PBE gives ordered Ga0.5Al0.5As0.5Sb0.5 [Pmm2] (remark: without LO-TO splitting) a highest-frequency Γ mode without LO–TO splitting of 334 cm-1. GFN1-xTB (tight binding) predicts that bcc ruthenium (at a pressure of 4 GPa) has an enthalpy relative to hcp of 583.1 meV per atom.